First-principles data

formula  symmetry  system  method  result
SnPbO2  Cmc21  ε_biax = +4.5% in the (001) plane, all other strains zero  rev-vdW-DF2  calculated smallest valence-to-conduction band gap at the same k-point 1.836 eV
Ge3Si5C5Sn3  P3m1  uniaxial [1-100] strain of +2%  rev-vdW-DF2  volume 16.6 Å^3/atom